formula	symmetry	system	theory	remark	Ca–Si distance for the 2 nearest Si atoms among the neighbors of Ca and of its initial site [angstrom]	spring constant for stretching between calcium and each of the 2 closest silicon atoms adjacent to it or to its initial position [eV/Å²]	Ca–C distance for the 4 nearest C atoms among the neighbors of Ca and of its initial site [angstrom]	spring constant for stretching between calcium and each of the 4 closest carbon atoms adjacent to it or to its initial position [eV/Å²]	interatomic distance between Ca and the 3rd through 4th nearest of the silicon atoms neighboring it or its unrelaxed position [angstrom]	Ca–Si stretching force constant for the 3rd to 4th nearest Si among the neighbors of Ca and of its initial site [eV/Å²]
3C-SiC	F-43m	Ca on C's site, charge +2, Ca relaxed off the site	DFT (PBEsol)	from a small supercell, whose images affect the defect strongly	2.43	10.8	2.53	1.8	2.73	5.8